MACE-MPA-0 (machine-learned potential) run on OsNbLi2S6 (space group R-3, No. 148) finished: B_0 = 60 GPa